First-principles data

| Crystal | Symmetry | Case | Functional | Result | measured |
|---|---|---|---|---|---|
| Al₂Te₃ (aluminum telluride) | R3, no. 146 | +3% shear, axes [11̄00] and [0001] | DFT-LDA | calculated band-gap energy 0.6 eV | unstrained Al2Te3 (phase not stated): band gap 2.5 eV |
| Na₆SbBi | P6̄m2, no. 187 | uniaxial [0001] strain of -1% | GGA-PBEsol | min. optical phonon freq. at Γ (imag. as negative) 39.22 cm^-1 | - |